Ni3Ru3Mo2 (space group P-6m2, No. 187) was studied in PET-OMat-S (machine-learned potential), where its average volume per atom equals 13.2 Å³/atom.